crystal; case; theory; remark; result
(101) surface of α-cristobalite SiO₂ with a single-silanol density of 4.9 nm⁻²; "surface O atom (bonded to H and Si, and to Nb of the adsorbate; donating an H bond to O; 0.2 Å below the adsorbate-free surface's top heavy atom) beside intact adsorbed NbCl5, coverage 0.61 per nm²"; r2SCAN+rVV10; -; "length of the O–H bond 0.99 Å; length of the O–Si bond 1.68 Å; length of the O-Nb bond to the adsorbed species 2.31 Å; H···A contact length of the donated hydrogen bond (A = O) 1.98 Å"
(0001)-oriented α-Al₂O₃ with its surface hydroxylated to 15.3 bridging OH per nm²; "surface O atom (bonded to H and Al, and to Al of the adsorbate; donating 2 H bonds to O; 0.2 Å above the adsorbate-free surface's top heavy atom) beside the adsorbed product of the step O-SiMe3* + AlMe3 → O-AlMe2* + SiMe4 (earlier: SiMe3(NMe2) binds at O-H and loses NMe2 as HNMe2), coverage 0.73 per nm²"; r2SCAN+rVV10; the product may have lower forms; "length of the O–H bond 0.99 Å; length of the O–Al bond 1.88 Å; length of the O-Al bond to the adsorbed species 1.89 Å; shortest H···acceptor distance for H-bonds donated to O 1.83 Å"